RPBE predicts that a single Cu adatom at an A step (with a square microfacet), with Sn in every second site of its edge, of Cu(111) (remark: the same calculation in r2SCAN+rVV10 missed its lab check on barriers; the adatom is metastable, as it's lower once it enters or rearranges the surface; the added element's arrangement is assumed) has a migration barrier on the upper terrace, by hopping of 0.061 eV, a hopping activation energy along the base of the step of 0.217 eV, a downhill hopping barrier across the step, from the upper edge of 0.459 eV, a step-edge (Ehrlich–Schwoebel) barrier for interlayer hopping, descent saddle minus terrace saddle of 0.445 eV, an activation energy for step descent via the exchange mechanism, starting at the upper edge of 0.196 eV and an Ehrlich-Schwoebel (ES) barrier, exchange mechanism, as descent saddle minus terrace saddle of 0.181 eV.